Calculated properties

formula; space group; theory; result
TbGa3(BO3)4; R32; r2SCAN meta-GGA; "B 2p electron count per atom (filled states) 1.0; centroid of the occupied B 2p PDOS (E_VBM = 0) -4.56 eV; O 2p electron count per atom (filled states) 4.9; centroid of the occupied O 2p PDOS (E_VBM = 0) -2.89 eV"
ZnPtNiHf; I-4m2, tetragonal; r2SCAN meta-GGA; "Zn 3d electron count per atom (filled states) 9.9; zinc 3d band centre (filled states only, Fermi level at zero) -7.75 eV"
CdGe3Br8; R-3m, rhombohedral; r2SCAN+rVV10; "Cd 4d electron count per atom (filled states) 10; centroid of the occupied Cd 4d PDOS (E_VBM = 0) -7.94 eV; Ge 4s electron count per atom (filled states) 2.0; centroid of the occupied Ge 4s PDOS (E_VBM = 0) -6.04 eV; Ge 4p electron count per atom (filled states) 1.6; Br 4p electron count per atom (filled states) 5.3"
GaAuTi2; Cmmm, orthorhombic; r2SCAN meta-GGA; "Ti 3d electron count per atom (filled states) 2.9; titanium 3d band centre (filled states only, Fermi level at zero) -1.75 eV; Au 5d electron count per atom (filled states) 9.5; gold 5d band centre (filled states only, Fermi level at zero) -5.43 eV; Ga 4s electron count per atom (filled states) 1.2; gallium 4s band centre (filled states only, Fermi level at zero) -6.88 eV"